Relaxed structures from a DFT study of the reaction In-O + HCl → In-Cl + H-O of one molecule with one In-O bond in amorphous In2O3

They can include metastable forms, forms that only their symmetry keeps from distorting, and reference structures, such as a clean host or a free molecule. Many lattices were held, and may come from another functional. Learned potentials proposed many of the starting structures, and made any amorphous part.

A cell of the film after the reaction (1 Cl, 1 H, 42 In and 63 O atoms), relaxed in r2SCAN+rVV10:
107
Lattice="11.0326 0.1189 -0.1211 0.1202 11.4034 -0.1366 -0.1226 -0.1391 10.7845" pbc="T T T"
In 7.906 8.64 -0.155
In 4.935 6.852 -0.02
O 10.49 0.127 0.107
In 10.378 6.68 0.229
O 9.974 3.409 0.319
In 0.52 9.595 0.349
H 6.767 4.869 0.488
O 1.249 7.588 0.59
O 4.001 2.874 0.658
In 2.357 4.33 0.721
O 4.249 11.418 0.683
In 8.18 2.67 0.827
O 9.745 8.706 1.048
O 6.959 7.226 1.079
O 7.089 10.161 1.076
In 0.17 1.802 1.315
O 4.233 8.363 1.329
O 6.685 1.411 1.573
Cl 5.231 5.209 1.748
O 9.739 5.978 2.021
O 1.67 9.806 2.178
O 9.432 1.4 2.337
O 2.516 5.76 2.333
In 5.37 2.767 2.366
O 1.238 3.5 2.383
In 2.232 7.811 2.444
In 8.396 10.984 2.449
In 6.015 8.609 2.519
In 3.43 11.019 2.582
O 1.571 1 2.679
O 7.519 3.657 2.78
In 7.681 5.739 2.751
In 9.635 8.084 3.167
O 4.313 1.306 3.428
In 0.41 5.155 3.384
O 7.762 9.032 3.53
O 5.062 10.076 3.679
In 2.594 2.603 3.779
O 5.947 6.791 3.815
O 0.513 7.333 3.781
O 10.027 10.13 3.75
In 0.732 11.064 3.85
O 4.409 3.799 3.96
In 8.94 2.477 4.112
In 3.921 5.801 4.117
O 3.182 7.739 4.35
O 7.699 0.561 4.36
O 8.74 6.532 4.368
O 10.268 4.056 4.471
O 2.59 10.898 4.639
In 5.693 0.477 4.826
O 1.904 5.219 4.956
O 10.425 1.055 5.153
In 7.155 7.523 5.378
In 3.862 9.43 5.419
In 9.118 10.867 5.63
O 2.319 2.324 5.773
O 8.033 3.224 5.844
In 1.344 7.166 5.776
In 6.065 4.078 6
O 5.444 2.109 6.053
In 9.501 5.001 6.201
O 4.454 5.358 6.205
O 8.173 9.034 6.38
O 4.966 10.956 6.448
O 5.457 8.346 6.493
O 7.418 5.817 6.612
O 10.522 6.848 6.606
O 2.327 8.791 6.704
In 0.533 1.73 6.809
In 2.409 4.285 6.783
In 3.844 1.373 7.166
O 10.462 10.36 7.229
O 7.722 0.267 7.282
O 0.411 3.776 7.318
O 2.332 6.25 7.507
In 4.387 6.947 7.594
In 6.564 9.97 7.562
In 7.868 2.324 7.814
In 9.639 8.29 7.82
O 1.98 0.589 7.928
In 1.398 10.023 8.01
O 6.248 3.706 8.116
O 10.032 1.727 8.176
O 3.245 3.104 8.242
O 9.008 4.213 8.244
In 7.468 5.435 8.753
O 5.926 6.734 9.044
O 8.377 9.603 9.009
In 9.292 0.016 9.091
O 0.363 8.411 9.107
O 4.725 1.198 9.246
In 10.751 3.523 9.195
O 3.51 7.842 9.342
In 1.726 6.726 9.41
O 8.865 6.931 9.489
O 5.727 9.785 9.462
In 4.786 3.446 9.587
O 7.706 1.313 9.831
O 2.044 10.446 9.991
In 2.799 1.078 10.133
O 3.491 5.222 10.089
O 0.614 5.118 10.221
In 3.867 9.53 10.397
O 1.29 2.392 10.498
O 6.884 4.116 10.561
In 6.018 0.2 10.653

A cell of the film after the gas was taken out (42 In and 63 O atoms), relaxed in r2SCAN+rVV10:
105
Lattice="11.0326 0.1189 -0.1211 0.1202 11.4034 -0.1366 -0.1226 -0.1391 10.7845" pbc="T T T"
O 10.569 11.495 0.056
In 10.402 6.725 0.165
O 9.903 3.429 0.344
In 0.554 9.578 0.415
O 6.214 4.32 0.466
In 5.087 6.285 0.494
O 1.35 7.526 0.614
O 4.264 11.324 0.61
O 3.843 2.873 0.663
In 2.339 4.375 0.65
In 8.086 2.752 0.871
O 9.749 8.663 1.011
O 7.127 10.136 1.094
O 6.978 7.132 1.163
O 4.353 8.278 1.206
In 0.112 1.804 1.326
O 6.643 1.43 1.583
O 9.742 5.928 1.928
O 3.45 5.818 1.992
In 5.384 2.997 2.167
O 1.751 9.769 2.233
O 9.386 1.446 2.361
O 1.334 3.708 2.376
In 2.426 7.741 2.366
In 6.044 8.656 2.484
In 8.44 10.993 2.454
In 3.454 11.107 2.518
O 1.519 1.081 2.705
In 7.716 5.703 2.659
O 7.522 3.661 2.858
In 9.682 8.077 3.12
O 4.359 1.42 3.294
In 0.21 5.101 3.442
O 7.787 8.989 3.54
O 0.591 7.22 3.61
O 5.065 10.097 3.633
O 5.995 6.695 3.671
O 10.081 10.115 3.739
In 2.662 2.674 3.755
O 4.574 3.867 3.88
In 0.827 11.026 3.927
In 4.052 5.82 4.121
In 8.892 2.424 4.179
O 8.793 6.499 4.306
O 3.245 7.728 4.304
O 7.701 0.521 4.394
O 10.248 3.966 4.564
O 2.743 11.076 4.588
In 5.646 0.541 4.746
O 1.963 5.188 4.815
O 10.454 1.01 5.196
In 7.189 7.518 5.289
In 3.827 9.451 5.397
In 1.332 7.136 5.672
In 9.167 10.846 5.676
O 2.329 2.357 5.758
O 8.036 3.219 5.928
In 6.077 4.062 6.029
O 5.442 2.109 6.084
O 4.481 5.349 6.236
In 9.508 4.969 6.285
O 1.912 9.031 6.251
O 5.453 8.301 6.442
O 8.186 9.016 6.364
O 4.983 10.95 6.413
O 7.397 5.851 6.613
O 10.511 6.838 6.559
In 2.397 4.303 6.748
In 0.563 1.697 6.854
In 3.835 1.357 7.181
O 7.753 0.266 7.32
O 0.393 3.772 7.324
O 10.494 10.353 7.326
O 2.329 6.288 7.412
In 6.576 9.971 7.52
In 4.457 6.909 7.684
In 9.662 8.3 7.81
O 2.004 0.517 7.946
In 7.869 2.321 7.885
In 1.488 9.861 8.061
O 10.03 1.739 8.209
O 3.239 3.128 8.228
O 6.278 3.755 8.246
O 8.958 4.264 8.341
In 7.387 5.535 8.736
O 3.237 8.267 8.786
O 8.397 9.589 9.013
In 9.311 0.003 9.135
In 10.724 3.528 9.218
O 0.325 8.316 9.186
O 4.695 1.196 9.263
O 5.807 6.746 9.312
In 1.824 6.742 9.382
O 8.805 6.938 9.478
O 5.813 9.764 9.461
In 4.747 3.413 9.63
O 7.697 1.36 9.866
O 3.467 5.337 10.019
In 2.745 1.013 10.143
O 2.026 10.396 10.055
O 0.62 5.137 10.176
In 3.936 9.381 10.331
O 1.223 2.358 10.497
In 7.666 8.461 10.568
In 6.012 0.197 10.67

A cell of the film with the gas or its products, at a minimum along the reaction's path (1 Cl, 1 H, 42 In and 63 O atoms), relaxed in r2SCAN+rVV10:
107
Lattice="11.0326 0.1189 -0.1211 0.1202 11.4034 -0.1366 -0.1226 -0.1391 10.7845" pbc="T T T"
In 10.387 6.793 -0.073
O 10.668 11.502 -0.145
O 9.904 3.407 0.198
In 5.13 6.297 0.422
In 0.636 9.587 0.393
O 3.905 3.069 0.597
In 2.239 4.447 0.633
O 1.339 7.413 0.558
O 4.426 11.366 0.736
O 9.756 8.693 0.754
In 8.106 2.882 0.897
O 6.375 4.52 0.885
O 7.135 10.246 0.983
In 0.078 1.77 1.166
O 7.04 7.283 1.159
O 4.509 8.154 1.206
O 6.628 1.585 1.616
O 9.495 6.056 1.604
O 2.378 9.592 1.645
O 3.549 5.691 1.954
O 1.906 1.251 2.053
O 9.378 1.509 2.242
In 5.279 3.065 2.184
O 0.994 3.745 2.211
In 2.462 7.595 2.281
In 8.387 11.174 2.311
In 6.174 8.828 2.426
In 7.356 5.622 2.605
In 3.416 11.186 2.558
Cl 10.972 10.569 2.676
O 8.463 3.874 2.79
In 9.571 7.9 2.758
In 10.552 5.007 3.036
O 4.23 1.734 3.437
O 8.119 9.276 3.395
O 0.464 6.937 3.495
In 2.261 2.724 3.636
O 5.184 10.238 3.615
O 5.928 7.093 3.691
O 5.788 4.371 3.775
In 4.201 5.811 4.092
O 8.68 6.459 4.1
H 10.63 9.372 4.096
In 8.986 2.371 4.186
O 3.078 7.635 4.303
O 7.676 0.577 4.35
O 2.46 4.694 4.454
O 2.79 10.934 4.48
O 10.493 3.819 4.722
In 5.609 0.68 4.784
O 10.583 9.263 5.062
O 10.33 0.865 5.24
In 7.227 7.477 5.293
In 3.967 9.352 5.274
In 1.03 10.735 5.393
In 1.112 7.29 5.528
O 2.13 2.233 5.622
In 8.974 10.793 5.674
O 8.078 3.172 5.927
In 6.145 4.071 5.929
O 5.295 2.192 6.142
O 4.538 5.367 6.238
In 9.539 4.938 6.315
O 2.046 9.041 6.323
O 5.423 8.286 6.447
O 8.034 9.023 6.368
O 4.918 10.963 6.383
In 2.427 4.327 6.514
O 7.438 5.809 6.542
O 10.43 6.834 6.537
In 0.363 1.954 6.73
In 3.63 1.273 7.147
O 2.25 6.343 7.176
O 7.639 0.299 7.301
O 0.409 3.952 7.321
O 1.699 0.315 7.361
O 10.473 10.36 7.366
In 6.456 9.994 7.559
In 4.387 6.934 7.666
In 9.623 8.36 7.747
In 7.809 2.349 7.906
O 3.062 3.104 8.021
O 9.959 1.8 8.136
In 1.513 9.811 8.177
O 6.237 3.788 8.322
O 8.923 4.279 8.328
In 7.368 5.571 8.661
O 3.199 8.233 8.889
O 8.296 9.657 8.931
In 9.279 0.034 9.072
In 10.728 3.543 9.159
In 1.798 6.682 9.233
O 0.314 8.287 9.162
O 4.498 1.23 9.268
O 5.801 6.762 9.264
O 8.755 7.014 9.29
In 4.524 3.427 9.406
O 5.68 9.799 9.479
O 7.664 1.396 9.877
O 3.471 5.321 9.919
O 2.124 10.569 9.974
O 0.604 5.154 10.051
O 1.276 2.454 10.369
In 7.612 8.503 10.47
In 3.839 9.382 10.525
In 5.99 0.277 10.623
In 2.791 1.086 10.634

A cell of the film after the reaction (1 Cl, 1 H, 42 In and 63 O atoms), relaxed in r2SCAN+rVV10:
107
Lattice="11.0326 0.1189 -0.1211 0.1202 11.4034 -0.1366 -0.1226 -0.1391 10.7845" pbc="T T T"
O 10.662 11.513 -0.17
In 10.417 6.783 0.014
O 9.908 3.439 0.199
In 5.148 6.291 0.418
In 0.64 9.613 0.392
O 3.916 3.059 0.588
In 2.252 4.439 0.619
O 1.375 7.399 0.555
O 9.802 8.705 0.821
O 4.408 11.37 0.75
In 8.103 2.899 0.891
O 6.395 4.52 0.878
O 7.122 10.258 0.975
O 7.005 7.292 1.134
In 0.06 1.769 1.16
O 4.484 8.147 1.19
O 6.624 1.591 1.615
O 2.365 9.6 1.636
O 9.481 6.153 1.688
O 3.576 5.655 1.97
O 1.878 1.286 2.069
O 9.358 1.524 2.232
In 5.284 3.081 2.181
O 1.012 3.793 2.22
In 2.501 7.594 2.266
In 8.346 11.201 2.316
In 6.139 8.84 2.424
In 7.427 5.688 2.591
In 3.364 11.211 2.571
Cl 10.953 10.589 2.695
O 8.469 3.901 2.788
In 9.707 8.075 2.949
In 10.549 5.039 3.039
O 4.19 1.78 3.441
O 8.023 9.317 3.394
O 0.561 6.899 3.471
O 5.131 10.262 3.606
In 2.225 2.783 3.652
O 5.955 7.069 3.663
O 5.806 4.351 3.79
In 4.237 5.777 4.087
O 8.722 6.514 4.146
In 8.987 2.379 4.18
O 7.635 0.614 4.348
O 3.176 7.626 4.271
O 2.697 10.908 4.483
O 2.37 4.834 4.554
O 10.504 3.819 4.702
In 5.567 0.702 4.769
O 10.329 9.125 4.855
O 10.293 0.818 5.233
In 7.196 7.466 5.3
In 3.924 9.375 5.277
In 0.879 10.541 5.279
In 1.347 7.02 5.452
H 10.23 8.365 5.485
O 2.164 2.269 5.629
In 8.89 10.753 5.619
O 8.097 3.167 5.929
In 6.17 4.053 5.936
O 5.279 2.188 6.162
O 4.556 5.337 6.24
O 1.937 8.934 6.241
In 9.565 4.959 6.296
O 10.473 6.921 6.433
O 5.39 8.281 6.43
O 8.018 8.976 6.421
O 4.911 10.952 6.375
In 2.465 4.263 6.579
O 7.459 5.807 6.554
In 0.38 1.877 6.701
In 3.623 1.233 7.166
O 2.296 6.278 7.241
O 1.701 0.247 7.282
O 7.64 0.27 7.308
O 0.412 3.908 7.297
O 10.466 10.3 7.273
In 6.44 9.971 7.571
In 4.409 6.908 7.673
In 9.626 8.335 7.821
In 7.83 2.338 7.902
O 9.977 1.783 8.125
O 3.05 3.042 8.092
In 1.526 9.781 8.12
O 6.262 3.779 8.325
O 8.949 4.284 8.305
In 7.396 5.564 8.675
O 3.204 8.25 8.852
In 9.292 0.017 9.03
O 8.314 9.646 8.966
In 10.742 3.538 9.145
O 5.808 6.732 9.249
O 0.331 8.311 9.181
O 4.515 1.21 9.272
In 1.816 6.697 9.27
O 8.797 6.992 9.341
In 4.561 3.409 9.418
O 5.664 9.813 9.473
O 7.676 1.398 9.873
O 3.484 5.314 9.925
O 2.121 10.574 9.931
O 0.603 5.156 10.047
O 1.27 2.452 10.381
In 7.705 8.512 10.548
In 3.833 9.396 10.511
In 5.989 0.277 10.623
In 2.79 1.085 10.625

A cell of the film after the reaction (1 Cl, 1 H, 42 In and 63 O atoms), relaxed in r2SCAN+rVV10:
107
Lattice="11.1558 -0.2414 0.0175 -0.2444 11.0347 -0.1918 0.016 -0.192 11.0832" pbc="T T T"
In 3.734 5.864 -0.096
O 7.836 5.447 0.135
In 1.074 3.05 0.244
O 10.196 3.058 0.218
O 2.656 7.68 0.221
In 4.481 1.173 0.545
O 2.751 10.588 0.548
O 0.475 0.925 0.631
In 6.682 9.83 0.636
O 1.72 5.109 0.843
In 0.749 7.244 0.852
In 8.649 7.241 0.881
In 6.525 4.011 0.985
O 5.162 8.369 1.014
In 9.847 10.402 1.032
O 2.792 2.378 1.298
O 4.814 5.332 1.722
O 5.499 -0.101 1.841
H 1.888 5.069 1.84
O 8.282 9.177 1.823
O 5.439 2.472 2.006
In 9.479 2.778 2.09
In 3.47 8.947 2.131
O 10.308 7.135 2.22
In 1.767 0.667 2.333
O 9.024 0.852 2.487
In 3.868 3.639 2.701
O 7.809 3.911 2.662
O 7.592 6.765 2.678
O 1.779 7.859 2.767
O -0.109 10.384 2.862
O 10.475 4.31 3.044
O 0.518 2.165 3.265
O 2.384 4.877 3.339
In 5.733 6.336 3.396
O 2.96 10.661 3.392
In 9.23 5.787 3.617
In 5.154 0.705 3.7
O 4.267 7.776 3.795
In 0.1 8.45 3.871
In 7.821 8.814 3.861
O 3.331 2.118 4.228
In 10.166 0.733 4.252
In 0.808 3.975 4.311
O 5.274 4.473 4.347
O 6.179 10.23 4.35
In 7.111 3.326 4.521
In 2.661 6.636 4.518
O 9.383 7.599 4.782
O 0.635 6.407 4.936
O 6.644 7.498 5.061
O 8.837 10.261 5.053
O 5.887 1.835 5.305
In 2.351 0.455 5.448
O 8.698 2.106 5.424
O 8.269 4.892 5.353
In 5.072 8.843 5.587
O 0.908 9.442 5.555
In 4.071 3.306 5.78
O 0.318 0.922 5.89
In 7.496 0.409 6.23
O 2.869 5.12 6.152
O 0.214 3.771 6.291
O 3.651 10.494 6.291
In 8.192 6.739 6.481
O 3.557 7.661 6.467
In 10.225 9.864 6.647
In 9.281 3.719 6.866
In 0.832 5.774 6.942
O 2.675 2.083 6.984
O 6.186 9.738 7.132
In 2.142 9.081 7.237
O 4.973 3.843 7.539
O 9.903 5.763 7.481
In 4.311 6.003 7.626
O 6.439 6.593 7.592
In 0.595 1.952 7.706
O 9.13 8.304 7.705
O 8.922 -0.157 7.902
O 6.759 1.271 8.043
O 1.142 7.494 8.111
O 0.545 10.623 8.054
In 5.002 0.01 8.304
O 9.887 2.391 8.437
O 7.919 4.349 8.499
In 7.526 9.322 8.714
In 3.282 3.035 8.794
O 3.056 9.909 8.94
In 6.319 3.046 8.953
O 3.092 5.016 9.104
In 10.473 7.47 9.065
Cl 0.596 4.594 9.234
In 8.644 1.142 9.53
O 4.758 6.963 9.528
O 1.698 1.859 9.581
In 6.71 6.088 9.58
O 4.601 1.651 9.669
O 5.699 10.093 9.865
In 9.361 4.269 10.039
In 1.268 10.636 10.021
O 5.444 4.394 10.328
O 7.654 7.872 10.255
In 4.079 8.728 10.308
O 8.385 10.506 10.563
O 7.541 2.485 10.662
O 10.234 6.209 10.683
O -0.066 9.021 10.753
